formula & space group & system & method & remark & bulk elastic modulus [GPa] \\
\hline
Hg$_3$Zn$_4$Te$_7$ & R3m, #160 & R3m-ordered, unlike-pair fraction 43% & PET-OMat-S (machine-learned potential) & - & 37 \\
ScNiCuAl & P$\bar{3}$m1, #164 & - & SevenNet-0 (machine-learned potential) & - & 108 \\
Pt$_{12}$Ni$_2$Ru & I4/m, #87 & - & SevenNet-0 (machine-learned potential) & - & 219 \\
LiZrIrSi & F$\bar{4}$3m, #216 & - & DFT-HSE06 & - & 176 \\
VCoGe$_2$ & P4/nmm, #129 & - & DFT-PBEsol & - & 161 \\
InAl3P2Sb2 & Cmm2 & - & DFT-PBEsol & - & 63 \\
Ru$_2$Co$_2$Ni & I4mm, #107 & - & PET-OMat-S (machine-learned potential) & - & 200 \\
BiSbSe$_3$ & C2/m, #12 & - & PET-OMAD-S (machine-learned potential) & doubtful: it relaxed to a cell whose proportions differ from the given one's by over 8% & 26 \\